Computed values

Q: What does r2SCAN+rVV10 give for MgCd4S2Se3 (R3m) (ε_[0001] = -1.5%, uniaxial)?
A: The strain energy per atom is 1.175 meV atom⁻¹ and the stress along the uniaxial loading direction (positive for tension) is -0.933 GPa.

Q: What does HSE06 give for CdHgZn2Te4 (Cm) (-1% uniaxial strain along [100])?
A: The lowest ω_opt(Γ) (< 0 if imaginary) is 27.15 cm-1.

Q: What does LDA give for ZnTl2Se4 (I-42m)?
A: The Voigt–Reuss–Hill shear modulus is 16.99 GPa, the isotropic Young's modulus in the Voigt–Reuss–Hill (VRH) scheme is 43.96 GPa, the C11 is 47.78 GPa, the C12 is 27.72 GPa, the C13 is 29.62 GPa and the C33 is 50.47 GPa.

Q: What does HSE06 give for Hf4CoAl (I422)?
A: The lowest ω_opt(Γ) (< 0 if imaginary) is -83.61 cm-1.

Task: estimate the HSE06 result for La2YTi (Pmmm).
Answer: calculated VBM–CBM gap 0.00 eV

Task: estimate the r²SCAN result for Cu2In4SbPTe4 (C222) (remark: doubtful: the gap is so narrow that the bands may be inverted).
Answer: orientationally averaged effective hole mass (harmonic average) 0.089 mₑ

Q: What does HSE06 give for Ga4Al2P3As3 (P-4m2) (remark: doubtful: it includes the strain energy of another functional's geometry)?
A: The formation energy from the elements is -0.55 eV/atom.

Q: What does PBEsol give for aluminium monoxycarbide (Al2CO) (R-3m)?
A: The C13 is 84.76 GPa, the C33 is 406.4 GPa, the C44 is 108.2 GPa, the Poisson's ratio (Hill) is 0.229, the polycrystalline longitudinal sound velocity is 10.35 km/s and the shear sound speed (polycrystalline) is 6.135 km/s.

Experiment gives unstrained SrGa2O4 (phase not stated) a static permittivity of 9.2 (ceramic, at microwave frequency, sintered at 1275 C).
Q: What does PBEsol give for SrGa2O4 (P21) (on the lattice of SrAl2O4)?
A: The low-frequency dielectric constant is 9.2.

Task: estimate the r²SCAN result for InGaS2 (I4/mcm).
Answer: a 7.891 Å, cell parameter along the c axis 5.909 Å, mass density 4.489 g/cm³ and avg. NN distance r_NN 2.451 Å

Task: estimate the r²SCAN result for C40 chromium disilicide (P6222) (-1.5% biaxial (0001) strain at constant perpendicular cell length).
Answer: avg. NN distance r_NN 2.442 Å, min. Cr–1NN distance 2.444 Å and distance from Cr to its farthest first-shell neighbor 2.486 Å

Q: What does LC-ωPBE give for Cs4Br3I (Cmmm)?
A: The Debye temperature from elastic constants is 104.3 K.

Q: What does mBJ give for Ga2SeTe2 (Imm2)?
A: The orientationally averaged effective hole mass (harmonic average) is 0.883 mₑ.

Task: estimate the MS2 result for K4SSe (P4/mmm).
Answer: calculated E_g^dir 2.653 eV

Q: What does r2SCAN+D4 give for Li7O2I3 (I4/mmm)?
A: The orientationally averaged effective hole mass (harmonic average) is 2.107 mₑ.

Q: What does r²SCAN give for Ni2Ag3 (R-3m)?
A: The a is 2.760 Å, the cell parameter along the c axis is 33.39 Å, the mass density is 9.974 g/cm³ and the avg. NN distance r_NN is 2.687 Å.

Q: What does SevenNet-l3i5 (machine-learned potential) give for Hf2TaNb3N6 (R32) (remark: without LO-TO splitting)?
A: The highest optical phonon frequency at Γ is 651 cm-1.

Task: estimate the AM05 result for SrPbBr2Cl2 (P-4m2).
Answer: calculated VBM–CBM gap 2.76 eV

Q: What does HSE06 give for Cs2KRbAu4Se4 (Imm2) (ε_[100] = -1%, uniaxial)?
A: The calculated E_g^dir is 2.884 eV.

Q: What does PBEsol give for Ru3PtAl4 (Pmmm)?
A: The bulk modulus K is 218 GPa.

Task: estimate the LDA result for GaBAsSb (Pmm2) (remark: without LO-TO splitting).
Answer: highest optical phonon frequency at Γ 566 cm-1

Task: estimate the r²SCAN result for TaPt2 (Immm) (remark: without LO-TO splitting).
Answer: highest optical phonon frequency at Γ 171 cm-1

Task: estimate the r²SCAN result for CdSnPAs (I212121) (+1% equibiaxial strain in (100)).
Answer: calculated E_g^dir 0.317 eV

Q: What does rVV10 give for GeSb2S2Te2 (R3m)?
A: The volume per atom is 28.4 Å³/atom.